Computed values

With r2SCAN, we obtain for Sc3Cu2Ga (space group P4/mmm, #123) a formation energy of -0.4 eV per atom.
With HSE06 with spin-orbit coupling where it matters, at 300 K, we obtain for Ba2Si5N8 (space group Pmn2_1, #31) a density-of-states mass of the electrons in HSE06 of 2.47 mₑ.